Calculated properties

Calculations on gamma-Li3PS4(100) (terminated by Li over S, from the bulk band edges) with HSE06 yield an ionization energy of 6.0 eV.

With r2SCAN with HSE06 band edges, we obtain for substitutional silicon on the vanadium site in HfV2O7 (No. 205) (remark: further charges may be stable) an emission bandwidth at room temperature for electron capture by a center of charge 0 of 0.70 eV.